Simulation summary

With HSE06 hybrid DFT, we obtain for orthorhombic chromium vanadate [Cmcm] a phonon MFP at 50% of cumulative κ$_L$ at room temperature from the HSE06 Boltzmann transport equation of 74.8 nm and a Γ$_{4ph}$/Γ$_{total}$ of heat-carrying modes (300 K, BTE, HSE06) of 3.2 %.